Computed values

## Co1 Pt8 (110) (space group I4/mmm), thickness t = 5.8 Å
HSE06 results
density of states within about 0.2 eV of the Fermi level: 0.643 states/eV per atom
spin polarisation near the Fermi level: -9.34 %
largest spin moment on one atom: 2.557 μB

## Co1 Cu1 Ru2 (112̄0) (space group P6̄m2), thickness t = 3.9 Å
HSE06 results
density of states within about 0.2 eV of the Fermi level: 0.338 states/eV per atom
spin polarisation near the Fermi level: -11.71 %
largest spin moment on one atom: 2.261 μB

## CaHf3N4 (space group P63/mmc), Cd substituting for Ca, 1 in 6
r²SCAN results
lattice constant a: 3.228 Å
lattice constant c: 21.70 Å
mean distance from the doped site to its 6 nearest neighbours: 2.490 Å
change in volume per atom: -0.029 %

## Cd5 Se3 Te3 Zn1 (space group P3m1)
HSE06 results
lattice constant a: 4.439 Å
lattice constant c: 21.84 Å

## Cu4 Ga8 Y1 (space group C2/m)
r²SCAN results
lattice constant a: 10.16 Å
lattice constant b: 8.720 Å
lattice constant c: 5.216 Å

## Cs1 Se2 Sm1 (space group R3̄m)
CHGNet 0.3.0 (machine-learned potential) results
volume: 34.7 Å³/atom

## Ca2CuGa3Al4 (space group P-4m2), neutral Ca vacancy, 30-atom cell, from the pure elements
PBEsol results
formation energy: 2.80 eV

## Cu3 Ti1 (101̄0) (space group P6₃/mmc), thickness t = 9.2 Å
r²SCAN results
calculated band gap: 0.00 eV

## Hf1 Se1 Ta1 Te3 (space group Pm)
r2SCAN+rVV10 results
calculated band gap: 0.00 eV

## AgAuIn2O4 (space group P2/m)
r²SCAN results
mean electron effective mass: 0.60 m_e

## Au2SiTe4, (101) film, about 10 Å thick (on the ordered crystal's own axes)
HSE06 results
calculated band gap: 0.00 eV

## Br1 O1 Yb1 (space group P4/nmm), substitutional Cl on the Br site, site fraction 1/8
r2SCAN+D3(BJ) results
substitution energy: -0.33 eV

## Ag2 In1 Zn1 (100) (space group I4/mmm), thickness t = 6.2 Å
r2SCAN+SOC results
remark: doubtful: it includes the strain energy of another functional's geometry
surface energy: 0.86 J/m2

## As5 La8 P1 (space group I4̄), neutral vacancy on the La sublattice (3-fold site), 28-atom simulation cell, with respect to the elemental phases
HSE06 results
remark: doubtful: it includes the strain energy of another functional's geometry
formation energy: 1.77 eV

## Ba3 Ge3 Pb1 Sn2 Sr3 (space group C2)
PET-OMAD-S (machine-learned potential) results
volume: 33.4 Å³/atom

## Cd2 Cs1 K1 P2 (space group P3̄m1), neutral antisite Cs on the K sublattice, 24-atom host supercell
r2SCAN0 results
calculated widest gap near the Fermi level: 1.880 eV
calculated gap between filled and empty levels: 1.880 eV